compound & space group & system & theory & remark & result \\
\hline
MnAl6 & Cmcm & Ge substituting for Mn, 1 in 6 & LDA & - & DOS near EF (about ±0.4 eV) 0.384 states/eV per atom \\
NiZn5 & Amm2 & - & r2SCAN & - & DOS near EF (about ±0.4 eV) 0.302 states/eV per atom \\
Pt2CuAl & P4/mmm & - & SOGGA & - & DOS near EF (about ±0.4 eV) 0.211 states/eV per atom \\
CaTa3O8 & Cm & - & PBEsol & - & DOS near EF (about ±0.4 eV) 0.260 states/eV per atom \\
ordered Zr0.5Ti0.5PdCuIn & P-4m2 & - & r2SCAN & - & DOS near EF (about ±0.4 eV) 0.441 states/eV per atom \\
Mg2Rh3Si & Cmmm & neutral silicon-on-magnesium antisite (SiMg) (next to 2 Mg, 8 Rh and 4 Si), supercell size: 36 atoms & TASK & - & DOS near EF (about ±0.4 eV) 0.182 states/eV per atom \\
MgZrGa6 & P4/mmm & neutral magnesium-on-gallium antisite (MgGa) (site 1 of 2), supercell size: 32 atoms & OFR2 & - & DOS near EF (about ±0.4 eV) 0.365 states/eV per atom \\
CaMg5Ga2 & Immm & - & HSE06 & - & DOS near EF (about ±0.4 eV) 0.321 states/eV per atom \\
Au3Sb2 & P21/c & - & HSE03 & - & DOS near EF (about ±0.4 eV) 0.338 states/eV per atom \\
Sc2IrCo & Fm-3m & - & r2SCAN & - & DOS near EF (about ±0.4 eV) 0.385 states/eV per atom; electron spin polarization in an energy window around EF -7.42 %; largest atomic spin magnetic moment 1.275 μB \\
Pt2Cu3Al4 & P2/m & cobalt incorporated on the copper sublattice (CoCu) (next to 5 Al, 2 Cu and 3 Pt), site fraction 1/12 & r2SCAN & - & DOS near EF (about ±0.4 eV) 0.339 states/eV per atom \\
Ta2Sn3SSe9 & P3m1 & neutral vacancy on the tantalum sublattice (VTa) (site 1 of 2), supercell size: 45 atoms & r2SCAN+D3(BJ) & - & DOS near EF (about ±0.4 eV) 0.272 states/eV per atom \\
PuRu2Si2 & I4/mmm & - & PBEsol & - & DOS near EF (about ±0.4 eV) 1.752 states/eV per atom; electron spin polarization in an energy window around EF 69.25 %; largest atomic spin magnetic moment 4.838 μB \\
TaMo3Se6Te2 & P-6m2 & indium incorporated on the molybdenum sublattice (InMo) (site 2 of 2), with 11.1% indium & HISS & - & DOS near EF (about ±0.4 eV) 0.293 states/eV per atom \\
La4OsRhFe2Si8 & Cm & - & SG4 & - & DOS near EF (about ±0.4 eV) 0.538 states/eV per atom \\
SrCd2Ge2 & I4/mmm & - & LDA & - & DOS near EF (about ±0.4 eV) 0.354 states/eV per atom \\
La2Rh3Au & R-3m & - & PBEsol & - & DOS near EF (about ±0.4 eV) 0.655 states/eV per atom \\
BaNi2Al9 & P6/mmm & Ag substituting for Ni, 1 in 4 & r2SCAN & - & DOS near EF (about ±0.4 eV) 0.353 states/eV per atom \\
FeNi2S4 & I41/amd & - & HLE17 & - & DOS near EF (about ±0.4 eV) 0.589 states/eV per atom \\
delafossite PdCoO2 & R-3m & Au substituting for Co, 1 in 7 & PBEsol & - & DOS near EF (about ±0.4 eV) 0.456 states/eV per atom \\
Au2In & I4/mmm & Pd substituting for Au, 1 in 18 & PBEsol & - & DOS near EF (about ±0.4 eV) 0.329 states/eV per atom \\
Ir3RhSi4 & Pm & neutral vacancy on the silicon sublattice (VSi) (site 3 of 4), supercell size: 32 atoms & LDA & - & DOS near EF (about ±0.4 eV) 0.459 states/eV per atom \\
Zr4SnS8 & R-3m & - & MS1 & - & DOS near EF (about ±0.4 eV) 0.383 states/eV per atom \\
CaRh2P2 & I4/mmm & platinum incorporated on the rhodium sublattice (PtRh), site fraction 1/10 & BEEF-vdW & - & DOS near EF (about ±0.4 eV) 0.526 states/eV per atom \\
ZrGaAl2 & I4/mmm & - & r2SCAN+SOC & - & DOS near EF (about ±0.4 eV) 0.304 states/eV per atom \\
ZrCo4Au & F-43m & platinum incorporated on the cobalt sublattice (PtCo), site fraction 1/16 & r2SCAN & - & DOS near EF (about ±0.4 eV) 0.848 states/eV per atom; electron spin polarization in an energy window around EF -49.35 %; net μ_spin per cell 22.91 μB; largest atomic spin magnetic moment 1.813 μB \\
Hf2Fe3Sn & P63/mmc & neutral vacancy on the hafnium sublattice (VHf), supercell size: 36 atoms & mBEEF & - & DOS near EF (about ±0.4 eV) 0.629 states/eV per atom; electron spin polarization in an energy window around EF -23.99 %; largest atomic spin magnetic moment 2.229 μB \\
YGaGe & P3m1 & - & LAK & - & DOS near EF (about ±0.4 eV) 0.174 states/eV per atom \\
MoIrSi & Pnma & neutral vacancy on the silicon sublattice (VSi), supercell size: 24 atoms & r2SCAN-L & - & DOS near EF (about ±0.4 eV) 0.672 states/eV per atom \\
TaNbCu2Al2 & Amm2 & neutral Al-on-Cu antisite (site 2 of 3), 36-atom cell & PBEsol & - & DOS near EF (about ±0.4 eV) 0.584 states/eV per atom \\
ordered Sn0.5Si2.5Ge2C & P1 & neutral tin-on-silicon antisite (SnSi) (site 5 of 5), supercell size: 24 atoms & HSE06 & doubtful: the cells may differ in a second way, such as a distortion that only some of them made, so their differences needn't come from the stated change & DOS near EF (about ±0.4 eV) 0.172 states/eV per atom \\
ordered PtSe0.75S0.25 & Pm-3m & - & BEEF-vdW & - & DOS near EF (about ±0.4 eV) 0.541 states/eV per atom; Voigt–Reuss–Hill shear modulus 30.83 GPa; Hill-averaged Young's modulus 85.14 GPa; Poisson's ratio (Hill) 0.381; longitudinal acoustic velocity (polycrystalline average) 3.682 km/s; shear sound speed (polycrystalline) 1.614 km/s \\